First-principles data

α-cristobalite SiO2(101) with 4.9 NH2 per nm², (cyclopentadienyl)tris(dimethylamido)hafnium adsorbed, 1.63 nm² cell by transition-state theory on r2SCAN+rVV10 (remark: not checked against measurements; the slab has a lower form; the surface is metastable, as it has a lower form) -> activation energy for molecular desorption from the Arrhenius equation at 250 °C 0.79 eV, log10 of the prefactor of molecular desorption in s⁻¹ at 250 °C 18.8, log10 of the rate coefficient for molecular desorption in s⁻¹ at 150 °C 9.4, log10 of the rate coefficient for molecular desorption in s⁻¹ at 250 °C 11.2, log10 of the rate coefficient for molecular desorption in s⁻¹ at 350 °C 12.4
a-HfO$_2$ (6.7 OH/nm²), reaction O-H* + HfCl4 → O-HfCl3* + HCl at a full inhibitor layer of FC6H4NH2 (bound by FC6H4NH2 + OH* → C6H5NF* + H2O; 3.3 per nm²), 1.19 nm² cell by HSE06-D3(BJ)//r2SCAN+rVV10 (remark: not checked against measurements; one patch of a glass that a learned potential made) -> ΔE, separated reactants → separated products -0.66 eV
hydroxylated wurtzite ZnO(0001), with 5.6 bridging OH per nm², reaction O-H* + Hf(NEtMe)4 → O-Hf(NEtMe)3* + HNEtMe (Hf(NEtMe)4 = tetrakis(ethylmethylamido)hafnium), 1.08 nm² cell by r2SCAN+rVV10 (remark: crowded by its periodic images; other bonds change too; the polar slab has an unscreened field) -> d$_{TS}$(H–N) of the bond formed in the reaction 1.42 Å, d$_{TS}$(Hf–O) of the bond formed in the reaction 2.10 Å, d$_{TS}$(O–H) of the bond cleaved in the reaction 1.10 Å, d$_{TS}$(Hf–N) of the bond cleaved in the reaction 2.36 Å, lower bound on the saddle-point imaginary frequency 370 cm^-1, zero-point energy of the transition state less that of the separated reactants 0.02 eV
OH-terminated wz-CoO(0001), 5.7 bridge-bonded OH per nm², a model for cobalt's native oxide, reaction O-[C6H11]* + MoCl5 → O-MoCl4* + [C6H11]Cl* at a full inhibitor layer of 3-hexyne (bound by hexyne + H* → C6H11*; 2.8 per nm²), 1.40 nm² cell, gas at 10 Pa by transition-state theory on r2SCAN+rVV10 (remark: not checked against measurements; a higher saddle may lie on the way; a product has no bond to the surface, and might desorb; a surface atom is drawn up, over an unknown barrier; an unconfirmed saddle; other bonds change too; the adsorbed precursor is ionized, so this holds only at about one per cell; with estimated vibrations) -> lg(r$_{net}$ / s⁻¹) per site, competing pathways excluded, T = 250 °C -17.1, lg(r$_{net}$ / s⁻¹) per site, competing pathways excluded, T = 400 °C -13.5, lg(r$_{net}$ / s⁻¹) per site, competing pathways excluded, T = 550 °C -11.1
amorphous WO3 with 4.1 OH per nm² (a model of tungsten's native oxide), carrying the product of O-H* + Ru(acac)3 → O-Ru(acac)2* + Hacac, H2 adsorbed, 1.46 nm² cell by transition-state theory on r2SCAN+rVV10 (remark: not checked against measurements; one patch of a glass that a learned potential made; the precursor's own reaction is doubtful) -> log10 of the rate coefficient for molecular desorption in s⁻¹ at 450 °C 13.2
bare TiN(100) slab, reaction [C6H6N]* + RuCpEt(CO)2 → Et* + [C6H6N]Ru(C5H5)(CO)2 (RuCpEt(CO)2 = dicarbonyl(cyclopentadienyl)(ethyl)ruthenium) at a full inhibitor layer of aniline (bound by aniline → C6H6N* + ½ H2; 4.5 per nm²), 1.78 nm² cell, gas at 10 Pa by transition-state theory on r2SCAN+rVV10 (remark: not checked against measurements; from a constrained structure, not a true saddle; with estimated vibrations) -> base-10 logarithm of the Arrhenius A factor for reaction from the adsorbed precursor state in s⁻¹ at 250 °C 12.0, log10 of the first-order rate constant for reaction of the adsorbed species, in s⁻¹, at 250 °C -46.6
clean Cu(110), reaction MoO2Cl2 → MoO2Cl* + Cl* at a full inhibitor layer of aniline (bound by aniline → C6H6N* + ½ H2; 3.7 per nm²), 1.08 nm² cell by r2SCAN+rVV10 (remark: an inhibitor lifts off the surface, over an unknown barrier; includes a rearrangement of the surface; the inhibitors move aside, over an unknown barrier) -> transition-state Mo–Cl distance (reacting atoms) 3.19 Å, transition-state Mo–Cu distance (reacting atoms) 3.24 Å, transition-state Cl–Cu distance (reacting atoms) 2.17 Å
(110) face of tungsten with a half monolayer of atomic oxygen adsorbed in threefold hollow positions (2×1 periodicity), reaction MoCl5 → MoCl4* + Cl* at a full inhibitor layer of aniline (bound by aniline → C6H6N* + ½ H2; 3.5 per nm²), less one molecule per cell,, 1.70 nm² cell, gas at 10 Pa by transition-state theory on rev-vdW-DF2//r2SCAN+rVV10 (remark: not checked against measurements; a structure isn't fully relaxed; an unconfirmed saddle; its electronic state is in doubt; the product can fall back, so it assumes a further step that takes 1 s; with estimated vibrations) -> lg(r$_{net}$ / s⁻¹) per site, competing pathways excluded, T = 250 °C -0.9, lg(r$_{net}$ / s⁻¹) per site, competing pathways excluded, T = 400 °C -1.2, lg(r$_{net}$ / s⁻¹) per site, competing pathways excluded, T = 550 °C -3.3
amorphous Al2O3 with 7.2 OH per nm², reaction O-H* + ZnEt2 → O-ZnEt* + C2H6 (ZnEt2 = diethylzinc) at a full inhibitor layer of aniline (bound by aniline + OH* → C6H6N* + H2O; 4.5 per nm²), 1.11 nm² cell, gas at 10 Pa by transition-state theory on ωB97M-V//r2SCAN+rVV10 (remark: not checked against measurements; one patch of a glass that a learned potential made; the slab has a lower form; with estimated vibrations) -> lg(r$_{net}$ / s⁻¹) per site, competing pathways excluded, T = 150 °C -17.3, lg(r$_{net}$ / s⁻¹) per site, competing pathways excluded, T = 250 °C -14.2, lg(r$_{net}$ / s⁻¹) per site, competing pathways excluded, T = 350 °C -12.1
amorphous MoO3 with 4.1 OH per nm² (a model of molybdenum's native oxide), reaction Hf(MeCp)2Me2 → Hf(MeCp)2Me* + Me* (Hf(MeCp)2Me2 = dimethylbis(methylcyclopentadienyl)hafnium), 1.46 nm² cell, gas at 10 Pa by transition-state theory on HSE06-D3(BJ)//r2SCAN+rVV10 (remark: r2SCAN+rVV10 missed its lab check on sticking probabilities; an upper limit; from a constrained structure, not a true saddle; one patch of a glass that a learned potential made; the product can fall back, so it assumes a further step that takes 1 s; with estimated vibrations) -> lg(r$_{net}$ / s⁻¹) per site, competing pathways excluded, T = 150 °C -2.8, lg(r$_{net}$ / s⁻¹) per site, competing pathways excluded, T = 250 °C -2.6, lg(r$_{net}$ / s⁻¹) per site, competing pathways excluded, T = 350 °C -2.4, lg(r$_{net}$ / s⁻¹) per site, competing pathways excluded, T = 450 °C -2.4
Ru(0001) with 1 ML of H in fcc hollow sites, reaction Hf(MeCp)2Me(OMe) → C14H19HfO* + H* (by C-H scission; Hf(MeCp)2Me(OMe) = methoxo(methyl)bis(methylcyclopentadienyl)hafnium), 1.01 nm² cell, gas at 10 Pa by transition-state theory on optB88-vdW//r2SCAN+rVV10 (remark: r2SCAN+rVV10 missed its lab check on sticking probabilities; another reaction may be faster; crowded by its periodic images) -> activation energy for reaction out of the adsorbed state from the Arrhenius equation at 250 °C 1.60 eV, log10 of the first-order rate constant for reaction of the adsorbed species, in s⁻¹, at 250 °C -2.5
θ-TaN(0001) terminated by a full layer of NH at the next N sites, reaction N-H* + MoO2Cl2 → N-MoO2Cl* + HCl, 0.89 nm² cell by RPBE//r2SCAN+rVV10 (remark: not checked against measurements; a structure isn't fully relaxed; its electronic state is in doubt) -> adsorbed-product state energy with respect to the isolated reactants -0.04 eV, ΔE, separated reactants → separated products -0.04 eV, desorption energy E$_{des}$ of the gas-phase product 0.00 eV